formula  system  method  remark  quadrupole coupling C_Q of ¹⁷O [MHz]  field-gradient asymmetry η
low-density amorphous structure of InGaZnO4 at 4.75 grams per cubic centimetre  O atom (bonded to 1 Ga and 2 Zn; 3.24 Å from the defect) at an O vacancy (charge +2; the missing O was bonded to 1 In, 1 Ga and 1 Zn; nearest metals In at 2.4 Å, Zn at 2.5 Å, Ga at 3.0 Å, Ga at 3.4 Å and Zn at 3.8 Å)  r2SCAN meta-GGA  such values missed their lab check; a learned potential made the glass; includes a lasting rearrangement of the glass  4.95  0.16